Simulation summary

formula & space group & case & method & remark & result \\
\hline
ordered In₀.₇₅Al₀.₂₅P₀.₅Sb₀.₅ & Cmm2 & - & DFT (LDA) & - & calculated band gap 0.00 eV \\
NiCo₂Ge₂ & P-6m2 & - & DFT (LDA) & not the ground state; doubtful: it includes the strain energy of another functional's geometry & energy of formation -0.20 eV per atom \\
KFeMo₂O₈ & P-3m1 & - & DFT (PBEsol) & - & volume 16.5 Å³ per atom \\
LuNi & - & (010) film, about 8 Å thick, with Sc for the outermost Lu & DFT (PBEsol) & - & mean distance to the nearest neighbour 2.494 Å; height between the outermost atoms 5.700 Å; distance from a replaced site to the nearest atom of the rest of the film 2.568 Å \\
PtAgCu₂ & P4/mmm & (110) slab, 5.9 Å film & rev-vdW-DF2 & doubtful: it includes the strain energy of another functional's geometry & surface energy 1.72 J/m² \\
Pu₂O₂S & P-3m1 & - & DFT (r2SCAN) & - & calculated gap between filled and empty levels 0.000 eV \\
YCu₂Zn & Pnma & (100) slab, 3.4 Å film & DFT (LDA) & - & work function 3.53 eV \\
Cs₂CaI₃Cl & Immm & - & DFT (r2SCAN) & - & mean electron mass 0.36 electron masses \\
ordered Mg₀.₂Hg₀.₄Zn₀.₄Se & I-4m2 & - & PBEsol+D3(BJ) & - & mean electron mass 0.04 electron masses \\
ScNi₃PtAu & R3m & - & MACE-MPA-0 (machine-learned potential) & - & elastic Debye temperature 334.8 K \\
Ir2NiO6 & P42/mnm & (001) surface, 18.5 Å film & DFT (PBEsol) & - & mean distance to the nearest neighbour 1.886 Å; distance between the film's outermost nuclei 18.35 Å; shortest distance between two atoms 1.749 Å \\
AmCl₃ & P6₃/m & (0001) slab, 6.2 Å film & LDA+U & - & net moment 1.50 μB per atom \\